First-principles data

## (011)-oriented LiAc2NbO6 surface (P21/c, No. 14), alternative slab cut
DFT-r2SCAN results
remark: perhaps lowered by a distortion
surface energy: 1.04 J/m2

## Co2O3 (C2/m), (11-1) surface
r2SCAN+U results
surface energy: 2.21 J/m2